Calculated properties

Compound, Space group, Method, Result
ordered Ga0.5Al0.5P, #115, HSE06, "complexity factor of the holes in HSE06 2.1; hole mass in HSE06, in the lightest direction 0.58 mₑ; hole mass in HSE06, in the heaviest direction 0.62 mₑ; least vertical distance from the holes' band to the next, near its edge, in HSE06 0.02 eV; assured complexity factor of the holes in HSE06 2.1; assured density-of-states mass of the holes in HSE06 0.96 mₑ"
ZnBeTe2, #122, HSE06, "complexity factor of the holes in HSE06 2.1; hole mass in HSE06, in the lightest direction 0.42 mₑ; hole mass in HSE06, in the heaviest direction 0.42 mₑ; least vertical distance from the holes' band to the next, near its edge, in HSE06 0.00 eV; assured complexity factor of the holes in HSE06 2.1; assured density-of-states mass of the holes in HSE06 0.69 mₑ"
MgCdBe2Te4, #121, HSE06, "complexity factor of the holes in HSE06 0.8; hole mass in HSE06, in the lightest direction 0.35 mₑ; hole mass in HSE06, in the heaviest direction 0.68 mₑ; least vertical distance from the holes' band to the next, near its edge, in HSE06 0.18 eV; assured complexity factor of the holes in HSE06 0.8; assured density-of-states mass of the holes in HSE06 0.37 mₑ"
defect chalcopyrite CdAl2Te4, -, HSE06, "complexity factor of the holes in HSE06 0.8; hole mass in HSE06, in the lightest direction 0.65 mₑ; hole mass in HSE06, in the heaviest direction 0.77 mₑ; least vertical distance from the holes' band to the next, near its edge, in HSE06 0.06 eV; assured complexity factor of the holes in HSE06 0.8; assured density-of-states mass of the holes in HSE06 0.58 mₑ"
ordered ZnTe0.5S0.5, #8, HSE06, "complexity factor of the holes in HSE06 2.1; hole mass in HSE06, in the lightest direction 0.17 mₑ; hole mass in HSE06, in the heaviest direction 4.09 mₑ; least vertical distance from the holes' band to the next, near its edge, in HSE06 0.34 eV; assured complexity factor of the holes in HSE06 2.1; assured density-of-states mass of the holes in HSE06 0.68 mₑ"
rock-salt magnesium selenide, #225, HSE06, "complexity factor of the holes in HSE06 2.1; hole mass in HSE06, in the lightest direction 0.89 mₑ; hole mass in HSE06, in the heaviest direction 0.89 mₑ; least vertical distance from the holes' band to the next, near its edge, in HSE06 0.00 eV; assured complexity factor of the holes in HSE06 2.1; assured density-of-states mass of the holes in HSE06 1.47 mₑ"
Al3AsS3, #156, HSE06, "complexity factor of the holes in HSE06 2.9; hole mass in HSE06, in the lightest direction 0.32 mₑ; least vertical distance from the holes' band to the next, near its edge, in HSE06 0.21 eV; assured complexity factor of the holes in HSE06 2.9; assured density-of-states mass of the holes in HSE06 0.99 mₑ"
Si2N2Te, #36, HSE06, "complexity factor of the holes in HSE06 1.2; hole mass in HSE06, in the lightest direction 0.36 mₑ; hole mass in HSE06, in the heaviest direction 1.38 mₑ; least vertical distance from the holes' band to the next, near its edge, in HSE06 0.68 eV; assured complexity factor of the holes in HSE06 1.2; assured density-of-states mass of the holes in HSE06 0.56 mₑ"
Ag4HgGe2S7, #9, HSE06, "complexity factor of the holes in HSE06 2.2; hole mass in HSE06, in the lightest direction 1.31 mₑ; hole mass in HSE06, in the heaviest direction 3.22 mₑ; least vertical distance from the holes' band to the next, near its edge, in HSE06 0.03 eV; assured complexity factor of the holes in HSE06 0.9; assured density-of-states mass of the holes in HSE06 1.63 mₑ"
RaAgAuGeS4, #18, HSE06, "complexity factor of the holes in HSE06 1.3; hole mass in HSE06, in the lightest direction 0.64 mₑ; hole mass in HSE06, in the heaviest direction 1.31 mₑ; least vertical distance from the holes' band to the next, near its edge, in HSE06 1.12 eV; assured complexity factor of the holes in HSE06 1.3; assured density-of-states mass of the holes in HSE06 1.13 mₑ"
magnesium indium telluride, #82, HSE06, "complexity factor of the holes in HSE06 1.1; hole mass in HSE06, in the lightest direction 0.64 mₑ; hole mass in HSE06, in the heaviest direction 0.65 mₑ; least vertical distance from the holes' band to the next, near its edge, in HSE06 0.03 eV; assured complexity factor of the holes in HSE06 1.1; assured density-of-states mass of the holes in HSE06 0.67 mₑ"
Mg3In2AlP3Se2S, #26, HSE06, "complexity factor of the holes in HSE06 3.1; hole mass in HSE06, in the lightest direction 0.23 mₑ; least vertical distance from the holes' band to the next, near its edge, in HSE06 0.13 eV; assured complexity factor of the holes in HSE06 3.1; assured density-of-states mass of the holes in HSE06 1.16 mₑ"
CdBeSe2, #9, HSE06, "complexity factor of the holes in HSE06 1.0; hole mass in HSE06, in the lightest direction 0.49 mₑ; hole mass in HSE06, in the heaviest direction 1.17 mₑ; least vertical distance from the holes' band to the next, near its edge, in HSE06 0.03 eV; assured complexity factor of the holes in HSE06 1.0; assured density-of-states mass of the holes in HSE06 0.73 mₑ"
CdBeTe2, #26, HSE06, "complexity factor of the holes in HSE06 1.1; hole mass in HSE06, in the lightest direction 0.21 mₑ; hole mass in HSE06, in the heaviest direction 0.82 mₑ; least vertical distance from the holes' band to the next, near its edge, in HSE06 0.21 eV; assured complexity factor of the holes in HSE06 1.1; assured density-of-states mass of the holes in HSE06 0.41 mₑ"
chalcopyrite copper aluminum sulfide, -, HSE06, "complexity factor of the holes in HSE06 0.9; hole mass in HSE06, in the lightest direction 1.06 mₑ; hole mass in HSE06, in the heaviest direction 1.61 mₑ; least vertical distance from the holes' band to the next, near its edge, in HSE06 0.15 eV; assured complexity factor of the holes in HSE06 0.9; assured density-of-states mass of the holes in HSE06 1.31 mₑ"
ZnBeS2, #33, HSE06, "complexity factor of the holes in HSE06 0.9; hole mass in HSE06, in the lightest direction 0.85 mₑ; hole mass in HSE06, in the heaviest direction 1.47 mₑ; least vertical distance from the holes' band to the next, near its edge, in HSE06 0.04 eV; assured complexity factor of the holes in HSE06 0.9; assured density-of-states mass of the holes in HSE06 1.01 mₑ"